DFT results

At the HSE06 level, FePSe (#14) (uniaxial [001] strain of -0.75%) shows a calculated smallest direct gap of 1.410 eV, a hole mass (harmonic mean over directions) of 1.288 m_e, an energy relative to the unstrained cell of 0.959 meV/atom and a uniaxial stress, positive in tension of -2.800 GPa.